Within RPBE, Br₃CuPRb₄ (P6̄m2, no. 187) (0.5 GPa) is found to have a magnetic moment of 0.00 μ_B/atom.

Within PBE, Ti2NbVO8 (C2/m) (at 3 GPa) is found to have a magnetic moment of 0.17 μ_B/atom.

CuFeI₄ (Cm, no. 8) (under biaxial strain of -4.5% in the (001) plane, other dimensions fixed) was studied in rev-vdW-DF2, where its magnetic moment equals 0.62 μ_B/atom.

Within r2SCAN, CoFe₂Mn (P2/m, no. 10) is found to have a magnetic moment of 2.59 μ_B/atom.

Fe₂Mn (P3̄m1, no. 164) ((0001)-plane biaxial strain: -1.5%) was studied in LDA, where its magnetic moment equals 1.58 μ_B/atom.

Within PBEsol, IrCo5 (Amm2) (at 1.5 GPa) is found to have a magnetic moment of 1.35 μ_B/atom.

Within PBEsol, MoFe (Cmme) is found to have a magnetic moment of 1.05 μ_B/atom.

F₄KNaNi (Fmm2, no. 42) (7.5 GPa) was studied in LDA, where its magnetic moment equals 0.00 μ_B/atom.